compound & system & functional & remark & result \\
\hline
reaction RuCp2* → Ru(cyclo[CCHCHCHCH])(Cp)* + H* on Ru(0001) precovered with 3.8 CO per nm² & A = 1.59 nm² & rev-vdW-DF2 & this method missed its lab check on clean surfaces' barriers & intrinsic activation energy of the surface step, from the adsorbed reactant 0.33 eV; ΔΔE_TS (covered − clean, each vs. gas phase) -0.27 eV \\
reaction Ni(acac)2* → Ni(acac)* + acac* on Al/Ni-terminated NiAl(110) precovered with 1.2 acac per nm² & 1.64 nm² cell, acac: acetylacetonate & rev-vdW-DF2 & this method missed its lab check on clean surfaces' barriers; the barrier may be far too high, as the path may not begin at the reactant's lowest pose; the path may rise further; only an estimate, as no saddle converged & intrinsic activation energy of the surface step, from the adsorbed reactant 0.89 eV; transition-state energy referenced to the vapor-phase reactant -1.33 eV \\
the reaction Rh(MeCp)(chd)* → Rh(MeCp)* + chd* on Rh(111) precovered with 10.2 H per nm² & 1.57 nm² cell, chd: 1,3-cyclohexadiene & r2SCAN+rVV10//rev-vdW-DF2 & the same calculation in rev-vdW-DF2 missed its lab check on clean surfaces' barriers; the saddle is mainly another motion than the bond's breaking; the slab's lower magnetic state isn't used & intrinsic activation energy of the surface step, from the adsorbed reactant 1.54 eV \\
CH$_{3}$CH$_{2}$OH* → CH$_{3}$CHOH* + H* on Ir(111) already carrying 2.9 × 10¹⁴ CH$_{2}$CHCH$_{2}$/cm² & A = 1.03 nm² & optB88-vdW//rev-vdW-DF2 & the same calculation in rev-vdW-DF2 missed its lab check on clean surfaces' barriers & intrinsic activation energy of the surface step, from the adsorbed reactant 1.02 eV; activation barrier for the back reaction starting from separately adsorbed products 1.10 eV \\
reaction Mo(cyclo[C(CH2)CHCHCHCHCH])(PhMe)* → Mo(PhMe)* + cyclo[C(CH2)CHCHCHCHCH]* on Mo(110) precovered with 9.1 O per nm² & A = 1.75 nm² & optB88-vdW//rev-vdW-DF2 & the same calculation in rev-vdW-DF2 missed its lab check on clean surfaces' barriers; the saddle has no imaginary mode on a rigid slab; the saddle is mainly another motion than the bond's breaking & intrinsic activation energy of the surface step, from the adsorbed reactant 0.37 eV; activation barrier for the back reaction starting from separately adsorbed products 1.24 eV \\
dissociation of adsorbed NiI$_{2}$ into adsorbed NiI and I on Ni/Si-terminated NiSi(010) (b < a < c setting) & - & optB88-vdW//rev-vdW-DF2 & the same calculation in rev-vdW-DF2 missed its lab check & intrinsic activation energy of the surface step, from the adsorbed reactant 0.23 eV \\